* InGaZnO4 (amorphous), O atom (neighbours In at 2.07 Å (which has 5 O), In at 2.11 Å (5 O), In at 2.18 Å (6 O)), pristine structure from quench run 2, 1 eV line broadening, absolute energy scale set by the measured peak of ZnO: r2SCAN with half a core hole (remark: not checked against measurements; a learned potential made the glass) peak cross-section of the O K-edge absorption (1st of 4 peaks) 1.21 Mb, peak cross-section of the O K-edge absorption (2nd of 4 peaks) 0.72 Mb, peak cross-section of the O K-edge absorption (3rd of 4 peaks) 0.78 Mb, peak cross-section of the O K-edge absorption (4th of 4 peaks) 0.61 Mb